Simulation summary

harmonic transition-state theory on optB88-vdW//rev-vdW-DF2 run on reaction Al(N(CH3)2)3* → Al(N(CH3)2)2* + N(CH3)2* on Al/Ni-terminated NiAl(110) precovered with 1.2 iPr-amd per nm², 1.64 nm² cell, iPr-amd: N,N'-diisopropylacetamidinate (remark: the same calculation in rev-vdW-DF2 missed its lab check on clean surfaces' barriers; any barrier to entering the layer is left out; may be too fast, as any rise to the separated fragments isn't counted) finished: log10(reaction probability per collision from the gas) at 300 °C, site blocking by the layer ignored = 0.0
harmonic transition-state theory on rev-vdW-DF2 run on decomposition of Co(CO)3(NO)* to Co(CO)3* + NO* on the (100) face of CoSi terminated by both cobalt and silicon and carrying 20.5 Co adatoms per square nanometer, 1.17 nm² cell (remark: this method missed its lab check on clean surfaces' barriers; may be too fast, as any rise to the separated fragments isn't counted) finished: log10 of the probability of reaction per surface impingement from the gas at 300 °C = 0.0
harmonic transition-state theory on r2SCAN+rVV10//rev-vdW-DF2 run on reaction Ru(PhEt)(chd)* → Ru(chd)* + PhEt* on Ru(10-15) precovered with 1.2 PhEt per nm², 1.69 nm² cell, PhEt: ethylbenzene, chd: 1,3-cyclohexadiene (remark: the same calculation in rev-vdW-DF2 missed its lab check on clean surfaces' barriers; the saddle has no imaginary mode on a rigid slab; may be too fast, as any rise to the separated fragments isn't counted) finished: log10(reaction probability per collision from the gas) at 300 °C, site blocking by the layer ignored = 0.0
harmonic transition-state theory on RPBE//rev-vdW-DF2 run on SiI3OCH3* dissociation into SiI2OCH3* and I* on Si-terminated NbSi2(10-12) with 11.7 preadsorbed O atoms per nm², 1.53 nm² cell (remark: the layer has a lower arrangement that the search missed; the surface itself rearranges; the layer rearranges into a higher form than its reference, and a lower one may exist; may include a further rebuilding of the surface; any barrier to entering the layer is left out) finished: log10(reaction probability per collision from the gas) at 300 °C, site blocking by the layer ignored = -17.2
harmonic transition-state theory on RPBE//rev-vdW-DF2 run on CH3CH(CH3)OH(ads) → CH3CH(CH3)O(ads) + H(ads) on MeCp-covered Ir(111) (1.9 MeCp/nm²), 1.61 nm² cell (remark: any barrier to entering the layer is left out; may be too fast, as any rise to the separated fragments isn't counted) finished: log10(reaction probability per collision from the gas) at 300 °C, site blocking by the layer ignored = -14.3
harmonic transition-state theory on RPBE//rev-vdW-DF2 run on SiH2I2(a) → SiH2I(a) + I(a) on Si-terminated t-MoSi2(112) predosed to a coverage of 6.5 Br atoms/nm², 1.24 nm² cell (remark: the layer has a lower arrangement that the search missed; the barrier may be too high, as the path starts above the reactants' lowest state; the surface itself rearranges; the layer rearranges into a higher form than its reference, and a lower one may exist) finished: log10(reaction probability per collision from the gas) at 300 °C, site blocking by the layer ignored = -36.0
harmonic transition-state theory on RPBE//rev-vdW-DF2 run on the reaction H2O* → OH* + H* on Mo(321) precovered with 3.0 (CH3)3CN per nm², 1.67 nm² cell (remark: the layer has a lower arrangement that the search missed; counts from the reactant's rearranged layer; the top may be too high, as its layer is in a higher form than the reactant's; the search may have missed a lower arrangement of the layer; any barrier to entering the layer is left out) finished: log10(reaction probability per collision from the gas) at 300 °C, site blocking by the layer ignored = -6.9
harmonic transition-state theory on RPBE//rev-vdW-DF2 run on reaction Cu(P(CH3)3)(acac)* → Cu(acac)* + P(CH3)3* on Al-terminated θ-CuAl2(001) precovered with 1.6 acac per nm², 1.83 nm² cell, acac: acetylacetonate (remark: the saddle has no imaginary mode on a rigid slab; the surface itself rearranges; any barrier to entering the layer is left out; may be too fast, as any rise to the separated fragments isn't counted) finished: log10(reaction probability per collision from the gas) at 300 °C, site blocking by the layer ignored = -8.5